First-principles data

[HSE06 ΔSCF on r2SCAN+rVV10 geometries] hydrogen-passivated Si(100)-2×1 surface with a single H on every dimer atom, O atom (in C2HF3O2; bonded to H and C) of reacted CF3COOH (inserted into a surface Si-Si bond), surface coverage 0.85 nm⁻² (remark: not checked against measurements; other products may be lower): O 1s core-electron binding energy shift (ΔCEBE) relative to the O with bonded neighbours H and C in CF3COOH vapour = -3.40 eV
[HSE06 ΔSCF on r2SCAN geometries] amorphous InGaZnO4 (cooled at 270 K/ps), O atom (of a hydroxyl; neighbours Zn at 2.08 Å (which has 5 O), Zn at 2.11 Å (4 O), In at 2.19 Å (5 O); H at 0.975 Å; 0.98 Å from the defect) at interstitial H (charge +1; as a hydroxyl; nearest metals Zn at 2.5 Å, Zn at 2.5 Å, In at 2.7 Å, Ga at 3.0 Å and Ga at 3.0 Å) (remark: a learned potential made the glass; without the cell's charged background, about 0.2 eV higher per unit of positive charge): E_B(O 1s) − ⟨E_B(O 1s, defect-free film)⟩ = 1.97 eV